Calculated properties

DFT-r2SCAN gives a Zn atom (bonded to 5 O; to 4 O without the defect; 2.65 Å from the defect) at interstitial H (charge -1; as a hydroxyl; nearest metals Zn at 2.1 Å, Ga at 2.4 Å, In at 2.5 Å, Zn at 2.6 Å and Zn at 2.7 Å) in non-crystalline InGaZnO4 (remark: such values missed their lab check; a learned potential made the glass; metals trap two of the electrons, and in HSE06 such forms are almost never as stable as charge +1; includes a lasting rearrangement of the glass) a quadrupole coupling C_Q of ⁶⁷Zn of -15.4 MHz and a field-gradient asymmetry η of 0.60.

B3LYP-D4/C-PCM with no outer waters gives aqueous [Sn(HO2)(OH)5]²⁻ (octahedral, singlet, ligand bound by 1 O, protonated at O; ligand, in any protonation state: peroxide) a O-H bond length of the most positive H of 0.969 Å, a zero-point energy of 210.3 kJ/mol and a coordination number of Sn of 6.